Simulation summary

| crystal | space group | system | method | remark | result |
|---|---|---|---|---|---|
| In2O9Si4(10-11) surface | P6_3/m, hexagonal | terminated at a different atomic plane | DFT (r2SCAN) | may be polar | surface energy 0.94 J/m2 |
| Cd3I5 | C2/m, monoclinic | temperature: 300, carriers: holes, doping: 19 | AMSET in r2SCAN with spin-orbit coupling | - | mobility of holes at 300 K by AMSET 0.0 cm²/(V s); Seebeck coefficient with 10¹⁹ holes per cm³ at 300 K by AMSET 463 μV/K; peak power factor with holes at 300 K by AMSET 1.0 μW/(cm K²) |
| CaMg4Te5 | R-3m, rhombohedral | - | r2SCAN+rVV10 | - | net magnetic moment 0.00 μB/atom |
| V3(BO3)2 | Pnnm | - | hybrid DFT (HSE06) | - | formation energy -2.53 eV/atom |
| Al4Ge3O12 | P2_12_12, orthorhombic | start: r²SCAN | GW (G0W0@r2SCAN) | - | calculated band gap 6.51 eV |
| Y3Ni2RhSb3 | I-4m2 | - | DFT (r2SCAN) | - | calculated band gap 0.00 eV |
| CdFeGaO5Sr | P2_12_12_1, orthorhombic | - | r2SCAN+U | - | largest atomic moment 3.91 μB; magnetisation 0.00 T; lead of parallel spins over the best other order -188 meV per magnetic atom |
| Tl2InCr2HfSe8 | C2/m | - | DFT (r2SCAN) | - | bulk modulus 32 GPa |
| Mg15Zn4O19 | R-3 | - | G0W0 with the Bethe-Salpeter equation (from r2SCAN) | estimated for the indirect exciton, with the direct one at 5.83 eV | calculated optical gap by G0W0 and the Bethe-Salpeter equation 5.64 eV |
| CuGeO3 | Pmma, orthorhombic | - | hybrid DFT (HSE06) | - | formation energy -1.33 eV/atom |
| CsO6Rh3(110) surface | P4_1, tetragonal | - | RPBE | - | adsorption energy of O by RPBE 1.99 eV |
| Au2BGaGe30Ni26Pt4(001) surface | Pm, monoclinic | non-spin-polarized | DFT (r2SCAN) | - | surface energy 1.32 J/m2 |
| Hf2O7Tm2 | Ama2, orthorhombic | - | DFT (r2SCAN) | - | density 9.73 g/cm³; energy above competing phases 50 meV/atom |
| InO6PaRa2 | Fm-3m, cubic | potassium incorporated on the radium sublattice (K_Ra) | the study of a defect (r2SCAN, against HSE06's band edges) | - | defect's formation energy in mid-gap, under the growth that favours it -0.56 eV |
| GaPtTi(0001) surface | P6_3/mmc, hexagonal | - | DFT (r2SCAN) | on (0001), C next to Ti, H to Pt | energy of CH4's fragments side by side in r2SCAN 0.18 eV |
| Cu2Hg6Nb | Immm, orthorhombic | - | DFT (r2SCAN) | - | largest atomic moment 0.47 μB; magnetisation 0.00 T; size of the spin polarisation at Fermi level 0.00 %; lead of parallel spins over the best other order -9 meV per magnetic atom |
| CrB-type CoZr | - | - | DFT (r2SCAN) | - | net magnetic moment 0.00 μB/atom |
| I7Sc6Te7V | R32, rhombohedral | - | r2SCAN+D4 | - | volume 34.9 Å³/atom |
| Bi3La2Pt5(100) surface | Ibam, orthorhombic | - | DFT (r2SCAN) | - | surface energy 0.64 J/m2 |
| Al3SbTe3 | R3m, rhombohedral | - | r2SCAN+rVV10 | - | formation energy -0.41 eV/atom |
| Ge2Ru4Sc | P4_2/mnm, tetragonal | - | DFT-PBEsol | - | density 9.23 g/cm³; energy above competing phases 98 meV/atom; states at Fermi level 0.78 per eV per atom |
| cubic SrVO3 | Pm-3m | - | DFT (r2SCAN) | - | calculated band gap 0.00 eV |
| SrLuMgGa2Se6F | P312 | - | hybrid DFT (HSE06) | - | calculated band gap 2.75 eV |
| ordered Cs1.5K0.5TeO3(01-11) surface | P-3, trigonal | against: Si | HSE06, as a correction to r2SCAN+rVV10 | about 0.6 eV more on a face of like energy | ionisation energy by HSE06 4.88 eV; electron affinity by HSE06 0.15 eV |
| Cd8Mg27SnTe36(211) surface | P-4m2, tetragonal | - | DFT (r2SCAN) | may be polar | surface energy 0.56 J/m2 |
| Ge6La5Th3(01-12) surface | R3, rhombohedral | - | DFT (r2SCAN) | - | surface energy 1.06 J/m2 |
| Ba2HfSnS6 | P21/c | - | r2SCAN+rVV10 | - | volume 24.3 Å³/atom |
| half-Heusler FeSbTi | - | - | DFT (r2SCAN) | - | largest atomic moment 2.06 μB; magnetisation 0.21 T; size of the spin polarisation at Fermi level 85 % |
| N2Te3Y4 | C2/m, monoclinic | - | DFT (r2SCAN) | - | formation energy -1.78 eV/atom |
| Ba2Cu2La2O15SrTi3 | Pc, monoclinic | - | r2SCAN+U | - | density 6.23 g/cm³; energy above competing phases 15 meV/atom; states at Fermi level 0.04 per eV per atom |
| O13Sn3Ta2Zn2 | P-1, triclinic | - | DFT (r2SCAN) | - | bulk modulus 180 GPa |
| LaO6Sc4 | Cmcm, orthorhombic | - | DFT (r2SCAN) | - | density 5.20 g/cm³; energy above competing phases 98 meV/atom; cohesive energy 6.78 eV/atom; states at Fermi level 0.32 per eV per atom |